{"formula": "trigonal AlCuMg₃PtY₃", "sg": "#143", "case": "neutral Pt-on-Mg antisite defect (Pt_Mg), 27-atom cell, from the pure elements", "xc": "r2SCAN+rVV10", "remark": "doubtful: it includes the strain energy of another functional's geometry", "formation energy [eV]": -1.2}
{"formula": "HfSn4S9Se", "sg": "Cm", "case": "sheet, 1 layer", "xc": "r2SCAN+D3(BJ)", "hole mass (harmonic mean over directions) [m_e]": 0.314}
{"formula": "Er", "sg": "P63/mmc", "case": "(0001) surface, 8.6 Å film", "xc": "r2SCAN", "remark": "doubtful", "density of states within about 0.2 eV of the Fermi level [states/eV per atom]": 4.218, "spin polarisation near the Fermi level [%]": -80.90, "largest spin moment on one atom [μB]": 3.225}
{"formula": "ScInAlN3", "sg": "P2/m", "case": "Si substituting for Al, 1 in 4", "xc": "PBEsol", "theoretical widest gap near the Fermi level [eV]": 0.949, "theoretical gap between filled and empty levels [eV]": 0.000}
{"formula": "rhombohedral Ge₄Pd₂Pt (10-11)", "sg": "#166", "case": "13.5 Å film", "xc": "GAM", "theoretical band gap [eV]": 0.0}
{"formula": "monoclinic LiSSeTl", "sg": "#5", "case": "substitutional P impurity at the S site (P_S), 1 in 10", "xc": "r2SCAN", "net spin moment of the cell [μB]": 1, "largest spin moment on one atom [μB]": 0.546}
{"formula": "tetragonal HfRu₂Si₂", "sg": "#139", "case": "substitutional Ge impurity at the Si site (Ge_Si), 1 in 10", "xc": "HSE06", "substitution energy [eV]": 0.9}
{"formula": "orthorhombic Al₄Au₃Ca₂Si₂ (110)", "sg": "#65", "case": "8.1 Å film", "xc": "MACE-MPA-0 (machine-learned potential)", "surface energy [J/m2]": 1.0}